DFT results

Crystal & Symmetry & Method & Static permittivity \\
\hline
lucabindiite (KAs$_{4}$O$_{6}$Cl) & - & r2SCAN+rVV10 & 12 \\
BeGa$_{2}$Te$_{4}$ & No. 82 & r2SCAN+rVV10 & 11 \\